GFN1-xTB (tight binding) predicts that 2H-NbSe2 ((0001) in-plane biaxial strain of +3%) has an electronic density of states near the Fermi level (within about 0.2 eV) of 1.621 states/eV per atom and an average in-plane normal stress (+ tensile, − compressive) of 2.825 GPa.
HSE06 hybrid DFT predicts that hexagonal WC ((11-20) in-plane biaxial strain of +1.5%) has an electronic density of states near the Fermi level (within about 0.2 eV) of 0.084 states/eV per atom, a strain-induced change in total energy of 13.89 meV atom⁻¹ and an average in-plane normal stress (+ tensile, − compressive) of 14.21 GPa.
DFT (PBEsol) predicts that tetragonal HfCr5Ga2 (space group P-4m2, No. 115) has an electronic density of states near the Fermi level (within about 0.2 eV) of 0.848 states/eV per atom, a Hill shear modulus of 91.95 GPa, a Hill Young's modulus E_H of 237.5 GPa, a second-order elastic constant C11 of 351.4 GPa, a second-order elastic constant C12 of 88.02 GPa and a second-order elastic constant C13 of 121.8 GPa.
HSE06 hybrid DFT gives NiAs-type SnCu (space group P63/mmc, No. 194) an electronic density of states near the Fermi level (within about 0.2 eV) of 0.264 states/eV per atom and a mean Fermi velocity ⟨v_F⟩ of 13.72 10⁵ m/s.
HSE06 hybrid DFT predicts that Sr2Ag (space group I4/mcm) has an electronic density of states near the Fermi level (within about 0.2 eV) of 0.727 states/eV per atom.
r2SCAN meta-GGA gives rhombohedral VMoC2 (space group R3m, No. 160) an electronic density of states near the Fermi level (within about 0.2 eV) of 0.481 states/eV per atom, a mean Fermi velocity ⟨v_F⟩ of 3.768 10⁵ m/s, a polarization-averaged intraband plasma energy of 4.430 eV, a free-carrier plasma energy in the ab plane of 4.043 eV, an unscreened plasma frequency along c of 5.118 eV and an orientation-averaged ρλ product of 10.15 10⁻¹⁶ Ω m².
DFT (PBEsol) gives tetragonal MgYScAu2 (space group I-4m2, No. 119) an electronic density of states near the Fermi level (within about 0.2 eV) of 0.913 states/eV per atom.
WC gives LaIr2Zn2B (space group P4/mmm) an electronic density of states near the Fermi level (within about 0.2 eV) of 0.238 states/eV per atom.
TM predicts that WC-type NbN (space group P-6m2, No. 187) (at 5 gigapascals) has an electronic density of states near the Fermi level (within about 0.2 eV) of 0.103 states/eV per atom.
r2SCAN meta-GGA gives orthorhombic Ti3Cu2NiGaAl2 (space group Amm2, No. 38) an electronic density of states near the Fermi level (within about 0.2 eV) of 0.569 states/eV per atom.
TM gives tetragonal Ti3WPt2 (space group P4/mmm, No. 123) an electronic density of states near the Fermi level (within about 0.2 eV) of 0.904 states/eV per atom.
DFT (PBEsol) gives rhombohedral CaPtCu2 (space group R3m, No. 160) an electronic density of states near the Fermi level (within about 0.2 eV) of 0.371 states/eV per atom, a mean Fermi velocity ⟨v_F⟩ of 6.417 10⁵ m/s, a Hill shear modulus of 31.10 GPa, a Hill Young's modulus E_H of 80.86 GPa, a second-order elastic constant C11 of 171.6 GPa and a second-order elastic constant C12 of 63.30 GPa.
BEEF-vdW predicts that Nb2InC (space group R3m) has an electronic density of states near the Fermi level (within about 0.2 eV) of 0.439 states/eV per atom and a mean Fermi velocity ⟨v_F⟩ of 4.301 10⁵ m/s.
DFT (PBEsol) gives hexagonal Mo4InC2As (space group P-6m2, No. 187) an electronic density of states near the Fermi level (within about 0.2 eV) of 0.589 states/eV per atom, a Hill shear modulus of 80.28 GPa, a Hill Young's modulus E_H of 213.0 GPa, a second-order elastic constant C11 of 297.9 GPa, a second-order elastic constant C12 of 118.2 GPa and a second-order elastic constant C13 of 175.2 GPa.
WC gives hexagonal Hf4C2AsTe (space group P-6m2, No. 187) an electronic density of states near the Fermi level (within about 0.2 eV) of 0.306 states/eV per atom.
BEEF-vdW gives orthorhombic PdSbSe (space group Pmn21, No. 31) an electronic density of states near the Fermi level (within about 0.2 eV) of 0.508 states/eV per atom.
rSCAN gives SrAuP (space group P-6m2) an electronic density of states near the Fermi level (within about 0.2 eV) of 0.234 states/eV per atom and a mean Fermi velocity ⟨v_F⟩ of 3.904 10⁵ m/s.
HSEsol predicts that rhombohedral ordered SnSi1.5Ge0.5C2 (space group R3m, No. 160) has an electronic density of states near the Fermi level (within about 0.2 eV) of 0.084 states/eV per atom.
r2SCAN meta-GGA predicts that VPt (space group P4/mmm) (+4.5% biaxial strain in the (100) plane) has an electronic density of states near the Fermi level (within about 0.2 eV) of 0.743 states/eV per atom, a mean Fermi velocity ⟨v_F⟩ of 4.378 10⁵ m/s, a strain-induced change in total energy of 97.15 meV atom⁻¹ and an average in-plane normal stress (+ tensile, − compressive) of 22.47 GPa.
r2SCAN+SOC gives LuAl (space group Pm-3m) an electronic density of states near the Fermi level (within about 0.2 eV) of 0.366 states/eV per atom and a mean Fermi velocity ⟨v_F⟩ of 6.869 10⁵ m/s.
PBEsol+SOC predicts that hexagonal Sc3Co (space group P63/mmc, No. 194) (cell parameters taken from Sc3Sn) (remark: doubtful: the cells may be in different spin or electronic states, so their differences needn't come from the stated change) has an electronic density of states near the Fermi level (within about 0.2 eV) of 1.727 states/eV per atom.
DFT (PBEsol) predicts that GaGeSi6 (space group R3) has an electronic density of states near the Fermi level (within about 0.2 eV) of 0.199 states/eV per atom.
r2SCAN-L gives trigonal In2S (space group P-3m1, No. 164) an electronic density of states near the Fermi level (within about 0.2 eV) of 0.284 states/eV per atom and a mean Fermi velocity ⟨v_F⟩ of 7.485 10⁵ m/s.
HSE06 hybrid DFT predicts that tetragonal ZrAu5Sb (space group P4/mmm, No. 123) (cell parameters taken from ZrPt5Sb) has an electronic density of states near the Fermi level (within about 0.2 eV) of 0.355 states/eV per atom.
rVV10 gives trigonal HfZrTiSe6 (space group P3m1, No. 156) (cell parameters taken from HfZrTiS6) an electronic density of states near the Fermi level (within about 0.2 eV) of 0.222 states/eV per atom.
DFT (PBEsol) predicts that hexagonal Y3RhAl3Sn2 (space group P-62m, No. 189) has an electronic density of states near the Fermi level (within about 0.2 eV) of 0.266 states/eV per atom, a Hill shear modulus of 59.94 GPa, a Hill Young's modulus E_H of 146.7 GPa, a second-order elastic constant C11 of 144.1 GPa, a second-order elastic constant C12 of 49.19 GPa and a second-order elastic constant C13 of 61.15 GPa.
r2SCAN meta-GGA gives Zr4NiCu (space group I422) an electronic density of states near the Fermi level (within about 0.2 eV) of 1.007 states/eV per atom.
DFT-LDA gives trigonal Hf3S3Se2Te (space group P3m1, No. 156) ((0001) in-plane biaxial strain of +2.25%) an electronic density of states near the Fermi level (within about 0.2 eV) of 0.196 states/eV per atom, a strain-induced change in total energy of 8.558 meV atom⁻¹ and an average in-plane normal stress (+ tensile, − compressive) of 2.902 GPa.
DFT (PBEsol) gives CaPd2Ge2 (space group I4/mmm) an electronic density of states near the Fermi level (within about 0.2 eV) of 0.521 states/eV per atom, a polarization-averaged intraband plasma energy of 5.363 eV, a free-carrier plasma energy in the ab plane of 5.214 eV, an unscreened plasma frequency along c of 5.648 eV, an orientation-averaged ρλ product of 10.95 10⁻¹⁶ Ω m² and a ρ_0λ within the basal plane of 10.58 10⁻¹⁶ Ω m².
DFT (PBEsol) gives tetragonal ZrAuGe2 (space group P4/mmm, No. 123) (remark: doubtful: the k-mesh, or the interpolation on it, may be too coarse) an electronic density of states near the Fermi level (within about 0.2 eV) of 0.414 states/eV per atom.
DFT-LDA gives InGa3PSb3 (space group Amm2) an electronic density of states near the Fermi level (within about 0.2 eV) of 0.085 states/eV per atom.
AM05 predicts that hexagonal Cu3Sn (space group P63/mmc, No. 194) (+1.5% [1-100]/[11-20] shear strain) (remark: doubtful) has an electronic density of states near the Fermi level (within about 0.2 eV) of 0.284 states/eV per atom.